Computed values

AM05 predicts that orthorhombic AgCuF3 (Pnma, no. 62) has a theoretical band-gap energy of 0.00 eV.

PBEsol predicts that the (010) surface of monoclinic cobalt phosphosulphide (CoPS) (P21/c, no. 14) (13.4 Å film) has a work function φ of 4.95 eV.

PBEsol+DMFT gives monoclinic Pt3Ni5 (C2/m, no. 12) a max. long-lived d moment (PM state) of 0.435 μ_B and a largest unscreened (instantaneous) d-shell local moment of 1.061 μ_B.

HSE06 predicts that the (10-10) hexagonal Pd6AlSn2 surface (P-62m, no. 189) (12.1 Å film) (remark: doubtful: it includes the strain energy of another functional's geometry) has a surface energy per unit area of 1.30 J/m^2.